Calculated properties

FePd₂Pt (P4/mmm, no. 123) was studied in DFT-r2SCAN, where its volume equals 14.5 Å³ per atom.
Within r²SCAN+rVV10, V₂OS₃ (C2/m, no. 12) is found to have a volume of 15.9 Å³ per atom.